Crystal, System, Method, Remark, Result
Hg-doped Al Σ5 (210)[001] symmetric tilt grain boundary (fcc), one solute atom per 0.89 nm², r²SCAN, this method missed its lab check, solute segregation energy to the lowest-energy site from a substitutional site in bulk Al (negative if bound) -0.59 eV
magnesium at the coincidence-lattice interface of aluminum (111) with the titanium-terminated (111) face of TiN, "substituting for Al 3.6 Å from the interface plane, one solute atom per 0.90 nm², matched at 13:12 surface cells, rotated by 16.1°, TiN strained by -1.7% and -1.7%", r²SCAN, "not checked against measurements; an idealized interface, with no sites tried inside the TiN", segregation energy relative to a substitutional site in bulk Al (negative = favorable segregation) 0.10 eV